Computed values

BeHg2S3 (Cmc21); PET-OMat-S (machine-learned potential); Voigt–Reuss–Hill shear modulus 24.91 GPa; Hill-averaged Young's modulus 65.82 GPa; highest Γ-point phonon frequency of the simulation cell 502.1 cm^-1; ν<sub>H</sub> 0.322; longitudinal wave speed c<sub>L</sub> in a polycrystal 3.841 km/s; transverse elastic wave velocity in the polycrystal 1.970 km/s
InSb<sub>3</sub>STe<sub>5</sub> (Cm, no. 8); PET-OMAD-S+D3(BJ) (machine-learned potential); Voigt–Reuss–Hill shear modulus 20.79 GPa; Hill-averaged Young's modulus 54.66 GPa; ν<sub>H</sub> 0.314